DFT results

DFT (r2SCAN) run on amorphous oxide with a metal composition of In:Ga:Zn = 4:2:3, In atom (neighbours O at 2.14, 2.19, 2.19, 2.19, 2.21 and 2.22 Å; nearest metal Zn at 3.28 Å; 3.43 Å from the defect) at interstitial H (charge 0; as H on metal; nearest metals Zn at 1.8 Å, In at 2.0 Å, Zn at 3.1 Å, In at 3.1 Å and Zn at 3.1 Å) (remark: a learned potential made the glass; the structure isn't a minimum in HSE06; this method's Ga and In couplings were 30 to 70% too small in two measured radicals; the isotropic part lacks core polarization; this form is never the stable one in HSE06) finished: isotropic ¹¹⁵In hyperfine coupling = -47.0 MHz, principal ¹¹⁵In hyperfine value (smallest in size) = -46.2 MHz, principal ¹¹⁵In hyperfine value (middle in size) = -46.8 MHz, principal ¹¹⁵In hyperfine value (largest in size) = -48.0 MHz
HSE06 on r²SCAN geometries run on InGaZnO4 (amorphous, low density, 4.75 g/cm³), In atom (neighbours O at 2.05, 2.15, 2.15, 2.17 and 2.18 Å; nearest metal Ga at 3.07 Å; 3.03 Å from the defect) at an O vacancy holding one H (charge 0; as H on metal; the missing O was bonded to 2 In, 1 Ga and 1 Zn; nearest metals Zn at 2.0 Å, Ga at 2.2 Å, In at 2.6 Å, In at 2.9 Å and Ga at 3.2 Å) (remark: not checked against measurements; a learned potential made the glass; this method's Ga and In couplings were 30 to 70% too small in two measured radicals; the isotropic part lacks core polarization; this form is never the stable one in HSE06) finished: isotropic ¹¹⁵In hyperfine coupling = 61.6 MHz, principal ¹¹⁵In hyperfine value (smallest in size) = 60.7 MHz, principal ¹¹⁵In hyperfine value (middle in size) = 60.9 MHz, principal ¹¹⁵In hyperfine value (largest in size) = 63.3 MHz
HSE06 on r²SCAN geometries run on amorphous oxide with a metal composition of In:Ga:Zn = 1:1:4, In atom (neighbours O at 2.10, 2.11, 2.12, 2.12 and 2.18 Å; nearest metal Zn at 2.98 Å; 4.72 Å from the defect) at an O vacancy (charge +1; the missing O was bonded to 4 Zn; nearest metals Zn at 1.8 Å, Zn at 1.9 Å, Zn at 2.0 Å, Zn at 3.0 Å and Zn at 3.3 Å) (remark: not checked against measurements; a learned potential made the glass; it may ionize in a larger cell; this method's Ga and In couplings were 30 to 70% too small in two measured radicals; the isotropic part lacks core polarization; this form is never the stable one in HSE06) finished: isotropic ¹¹⁵In hyperfine coupling = 170 MHz, principal ¹¹⁵In hyperfine value (smallest in size) = 168 MHz, principal ¹¹⁵In hyperfine value (middle in size) = 169 MHz, principal ¹¹⁵In hyperfine value (largest in size) = 172 MHz
LAK on r²SCAN geometries run on amorphous In-Ga-Zn oxide (In:Ga:Zn = 3:2:1), In atom (neighbours O at 2.11, 2.12, 2.13 and 2.23 Å; nearest metal Ga at 3.09 Å; 1.96 Å from the defect) with the most spin in its sphere at an O vacancy (charge +1; the missing O was bonded to 1 In, 2 Ga and 1 Zn; nearest metals In at 2.0 Å, Ga at 2.0 Å, Zn at 2.5 Å, Ga at 2.5 Å and Ga at 3.5 Å) (remark: not checked against measurements; a learned potential made the glass; the isotropic part lacks core polarization; this form is never the stable one in HSE06) finished: isotropic ¹¹⁵In hyperfine coupling = 1633 MHz, principal ¹¹⁵In hyperfine value (smallest in size) = 1549 MHz, principal ¹¹⁵In hyperfine value (middle in size) = 1550 MHz, principal ¹¹⁵In hyperfine value (largest in size) = 1801 MHz
HSE06 on r²SCAN geometries run on amorphous In-Ga-Zn oxide (In:Ga:Zn = 1:4:1), In atom (neighbours O at 2.17, 2.19, 2.21, 2.29, 2.29 and 2.34 Å; nearest metal Ga at 3.18 Å; 2.3 Å from the defect) at an O vacancy holding one H (charge 0; as H on metal; the missing O was bonded to 1 In, 2 Ga and 1 Zn; nearest metals Ga at 1.8 Å, Zn at 2.1 Å, In at 2.3 Å, Ga at 2.5 Å and Ga at 3.5 Å) (remark: not checked against measurements; a learned potential made the glass; it may ionize in a larger cell; this method's Ga and In couplings were 30 to 70% too small in two measured radicals; the isotropic part lacks core polarization; this form is never the stable one in HSE06) finished: isotropic ¹¹⁵In hyperfine coupling = 239 MHz, principal ¹¹⁵In hyperfine value (smallest in size) = 236 MHz, principal ¹¹⁵In hyperfine value (middle in size) = 236 MHz, principal ¹¹⁵In hyperfine value (largest in size) = 243 MHz
HSE06 on r²SCAN geometries run on non-crystalline In-Zn oxide of metal composition In:Zn = 2:1, In atom (neighbours O at 2.10, 2.14, 2.20, 2.23 and 2.25 Å; nearest metal In at 3.07 Å; 3.64 Å from the defect) at interstitial H (charge 0; as H on metal; nearest metals Zn at 1.7 Å, Zn at 2.4 Å, In at 2.8 Å, In at 3.1 Å and Zn at 3.2 Å) (remark: a learned potential made the glass; the structure isn't a minimum in HSE06; this method's Ga and In couplings were 30 to 70% too small in two measured radicals; the isotropic part lacks core polarization; this form is never the stable one in HSE06) finished: isotropic ¹¹⁵In hyperfine coupling = -28.3 MHz, principal ¹¹⁵In hyperfine value (smallest in size) = -26.0 MHz, principal ¹¹⁵In hyperfine value (middle in size) = -29.0 MHz, principal ¹¹⁵In hyperfine value (largest in size) = -29.8 MHz
DFT (r2SCAN) run on amorphous oxide with a metal composition of In:Ga:Zn = 1:1:2, In atom (neighbours O at 2.04, 2.09, 2.12, 2.14 and 2.31 Å; nearest metal Zn at 2.92 Å; 4.61 Å from the defect) at an O vacancy (charge +1; the missing O was bonded to 2 Ga and 1 Zn; nearest metals Ga at 1.7 Å, Ga at 2.2 Å, Ga at 3.1 Å, Zn at 3.3 Å and Zn at 3.4 Å) (remark: not checked against measurements; a learned potential made the glass; this method's Ga and In couplings were 30 to 70% too small in two measured radicals; the isotropic part lacks core polarization; this form is never the stable one in HSE06) finished: isotropic ¹¹⁵In hyperfine coupling = 187 MHz, principal ¹¹⁵In hyperfine value (smallest in size) = 184 MHz, principal ¹¹⁵In hyperfine value (middle in size) = 185 MHz, principal ¹¹⁵In hyperfine value (largest in size) = 193 MHz
HSE06 on r²SCAN geometries run on amorphous oxide with a metal composition of In:Ga:Zn = 3:1:2, In atom (neighbours O at 2.07, 2.15, 2.16, 2.20 and 2.23 Å; nearest metal Zn at 3.23 Å; 4.2 Å from the defect) at interstitial H (charge 0; as H on metal; nearest metals Zn at 1.7 Å, In at 1.9 Å, In at 2.8 Å, Zn at 2.9 Å and Zn at 3.0 Å) (remark: a learned potential made the glass; the structure isn't a minimum in HSE06; this method's Ga and In couplings were 30 to 70% too small in two measured radicals; the isotropic part lacks core polarization; this form is never the stable one in HSE06) finished: isotropic ¹¹⁵In hyperfine coupling = -126 MHz, principal ¹¹⁵In hyperfine value (smallest in size) = -121 MHz, principal ¹¹⁵In hyperfine value (middle in size) = -126 MHz, principal ¹¹⁵In hyperfine value (largest in size) = -130 MHz
DFT (r2SCAN) run on non-crystalline In-Zn oxide of metal composition In:Zn = 1:3, In atom (neighbours O at 2.05, 2.06 and 2.11 Å; nearest metal Zn at 3.16 Å; 1.77 Å from the defect) with the most spin in its sphere at an O vacancy (charge +1; the missing O was bonded to 2 In and 2 Zn; nearest metals In at 1.8 Å, In at 2.3 Å, Zn at 2.5 Å, Zn at 2.9 Å and Zn at 2.9 Å) (remark: not checked against measurements; a learned potential made the glass; it may ionize in a larger cell; this method's Ga and In couplings were 30 to 70% too small in two measured radicals; the isotropic part lacks core polarization; this form is never the stable one in HSE06) finished: isotropic ¹¹⁵In hyperfine coupling = 2509 MHz, principal ¹¹⁵In hyperfine value (smallest in size) = 2442 MHz, principal ¹¹⁵In hyperfine value (middle in size) = 2444 MHz, principal ¹¹⁵In hyperfine value (largest in size) = 2642 MHz
HSE06 on r²SCAN geometries run on non-crystalline In-Zn oxide of metal composition In:Zn = 1:1, In atom (neighbours O at 2.11, 2.16, 2.19, 2.20, 2.26 and 2.37 Å; nearest metal Zn at 2.92 Å; 5.16 Å from the defect) at an O vacancy (charge +1; the missing O was bonded to 2 In and 2 Zn; nearest metals Zn at 1.9 Å, In at 2.0 Å, In at 2.1 Å, Zn at 2.3 Å and Zn at 3.1 Å) (remark: not checked against measurements; a learned potential made the glass; it may ionize in a larger cell; this method's Ga and In couplings were 30 to 70% too small in two measured radicals; the isotropic part lacks core polarization; this form is never the stable one in HSE06) finished: isotropic ¹¹⁵In hyperfine coupling = 80.0 MHz, principal ¹¹⁵In hyperfine value (smallest in size) = 79.0 MHz, principal ¹¹⁵In hyperfine value (middle in size) = 79.0 MHz, principal ¹¹⁵In hyperfine value (largest in size) = 83.0 MHz
LAK on r²SCAN geometries run on amorphous oxide with a metal composition of In:Ga:Zn = 10:1:1, In atom (neighbours O at 2.14, 2.16, 2.17, 2.18, 2.18 and 2.39 Å; nearest metal Ga at 3.02 Å; 5.08 Å from the defect) at an O vacancy (charge +1; the missing O was bonded to 3 In; nearest metals In at 1.7 Å, In at 2.2 Å, In at 2.3 Å, In at 3.2 Å and In at 3.6 Å) (remark: not checked against measurements; a learned potential made the glass; the isotropic part lacks core polarization; this form is never the stable one in HSE06) finished: isotropic ¹¹⁵In hyperfine coupling = 44.2 MHz, principal ¹¹⁵In hyperfine value (smallest in size) = 41.8 MHz, principal ¹¹⁵In hyperfine value (middle in size) = 42.3 MHz, principal ¹¹⁵In hyperfine value (largest in size) = 48.6 MHz
LAK on r²SCAN geometries run on non-crystalline In-Zn oxide of metal composition In:Zn = 5:1, In atom (neighbours O at 2.01, 2.19, 2.19, 2.20 and 2.47 Å; H at 1.95 Å; nearest metal Zn at 2.96 Å; 1.95 Å from the defect) at an O vacancy holding two H (charge +1; as two H on metals; the missing O was bonded to 4 In and 1 Zn; nearest metals Zn at 1.9 Å, In at 2.4 Å, In at 2.6 Å, In at 2.8 Å and In at 2.8 Å) (remark: a learned potential made the glass; the structure isn't a minimum in HSE06; the isotropic part lacks core polarization; this form is never the stable one in HSE06) finished: isotropic ¹¹⁵In hyperfine coupling = 238 MHz, principal ¹¹⁵In hyperfine value (smallest in size) = 214 MHz, principal ¹¹⁵In hyperfine value (middle in size) = 217 MHz, principal ¹¹⁵In hyperfine value (largest in size) = 282 MHz